1. NaCl-type MgO–CaO superlattice with (110) orientation, 2 and 2 cation planes in turn, stress-free: HSE06 on r2SCAN+rVV10 geometries (remark: not checked against measurements) energy relative to 0.5 rock-salt MgO + 0.5 rock-salt CaO 192.1 meV per formula unit